DFT results

Compound  Symmetry  System  Functional  Remark  Result  observed
germanium oxide (GeO₂)  C2/m  (001) slab, t_film = 15.1 Å  HISS  -  calculated Eg (direct) 5.769 eV  bulk GeO2 (rutile, P42/mnm): band gap 4.68 eV
Hf₂ZrN₂  R3m  C_N (next to 3 Hf and 3 Zr), site fraction 1/14  PBEsol  -  DOS within ~0.4 eV of EF 0.478 states/eV per atom  -
Ba2In  Pnma  (100) surface, 11.7 Å film  vdW-DF-cx  -  DOS within ~0.2 eV of EF 0.824 states/eV per atom  -
NbRhAl₂  -  (110) film, thickness: approx. 8 Å, indexing: ordered cell, substitution: Ru for outermost Al  HSE06  -  vacuum work function 4.76 eV  -
In₃AlAs₃Sb  Pmm2  neutral v_In (next to 3 As and 1 Sb), 32 atoms per supercell  HSE06  -  calculated maximum gap around the Fermi energy 0.247 eV; calculated energy separation between the highest filled and lowest empty states 0.000 eV  -
α-PbO2-type calcium chloride  -  Na_Ca, site fraction 1/8  r2SCANh  doubtful: this method may have relaxed the cell to another structure than the given one  calculated maximum gap around the Fermi energy 5.350 eV; calculated energy separation between the highest filled and lowest empty states 1.486 eV; largest local spin magnetic moment μ_spin 0.448 Bohr magnetons  undoped CaCl2 (Pnnm): band gap 10.5 eV (single crystal, XPS and quantum yield)
MoCoNi₂Si₅  I-4m2  (100) slab, t_film = 5.6 Å  LDA  doubtful: it includes the strain energy of another functional's geometry  surface energy 2.07 J m-2  -
MgBe₂P₂  P-3m1  (10-11) slab, t_film = 14.0 Å  LDA  -  VBM depth below vacuum 4.47 eV  -
barium chromate (BaCrO₄)  I4₁/amd  (110) slab, t_film = 5.6 Å  AM05  -  E_vac − E_CBM 3.45 eV  -
MgAg₂SnTe₄  I-4  Cu_Ag (site 2 of 2), site fraction 1/8  PBEsol  -  substitution energy E_sub 0.16 eV  -
Au₄In₅Sn₃  I-42m  -  r2SCAN+SOC  -  DOS within ~0.4 eV of EF 0.311 states/eV per atom  -
In2NP  Pmm2  Sb substituting for N (site 2 of 2), 1 in 6  r2SCAN  -  length of lattice vector a 3.954 Å; cell length b 11.96 Å; cell parameter along the c axis 5.497 Å; average nearest-neighbor distance at the 4-coordinate dopant site 2.694 Å; relative change in volume per atom 7.890 %  -
GeSiN₂O  Pc  C_N (site 1 of 4), site fraction 1/16  HSE06  -  substitution energy E_sub 3.25 eV  -
AlN  F-43m  -  HSE06  -  calculated maximum gap around the Fermi energy 4.576 eV; calculated energy separation between the highest filled and lowest empty states 4.576 eV  band gap 5.4 eV (zincblende, 298 K)
Ba₂CuZn  Amm2  (110) slab, t_film = 9.8 Å  r2SCAN  -  surface energy 0.46 J m-2  -
ErBi2O4I  P4/mmm  neutral I-on-Bi antisite, 32-atom cell  PBEsol  -  net μ_spin per cell 12 Bohr magnetons; largest local spin magnetic moment μ_spin 2.845 Bohr magnetons  -
W2Co4NiPt  Cmmm  -  r2SCAN  -  DOS within ~0.4 eV of EF 0.869 states/eV per atom; E_mix (ref. WCo₂Pt and WCo₂Ni, both P4/mmm) -3.101 meV atom⁻¹  -
Au₄In₃Sb  I4/mmm  -  r2SCAN  -  length of lattice vector a 5.651 Å; cell parameter along the c axis 11.50 Å  -
CaMg₂S₃  P-3m1  -  r2SCAN  -  length of lattice vector a 3.796 Å; cell parameter along the c axis 9.309 Å  -
Ca2Ga2O5  Ima2  -  r2SCAN  doubtful  hole effective mass (harmonic mean over directions) 1.023 mₑ  -
rhombohedral Bi2Se3  R-3m  Y substituting for Bi, 1 in 14  PET-OMAD-S (machine-learned potential)  doubtful: it includes the strain energy of another functional's geometry  substitution energy E_sub -3.54 eV  -
Sb2SSeTe  C2/m  -  r2SCAN+D3(BJ)  -  heat of formation -0.25 eV atom⁻¹  -
ScPt₄Al₃  R-3m  (11-20) slab, t_film = 6.4 Å  HSE06  -  DOS within ~0.2 eV of EF 0.368 states/eV per atom  -
Zr₂CuS₄  I4₁/amd  neutral v_S, 28 atoms per supercell  r2SCAN  -  DOS within ~0.4 eV of EF 0.435 states/eV per atom  -